First-principles data

When a surface Zr atom (bonded to 6 O, and to F of the adsorbate; 1.1 Å below the adsorbate-free surface's top heavy atom) beside intact adsorbed XeF2 on clean ($\bar{1}$11)-oriented monoclinic ZrO$_2$ surface (surface coverage 0.75 nm⁻²) is calculated with HSE06 ΔSCF on r2SCAN+rVV10 geometries (remark: its lab check passed, but had no case like this; its calibration, in a metal, may not carry over; at best metastable, as a reacted form is lower; less sure for a transition metal in a compound), the Zr 3d5/2 binding energy (referenced to the vacuum level of the adsorbate-free surface, calibrated to one measured line) is 187.10 eV.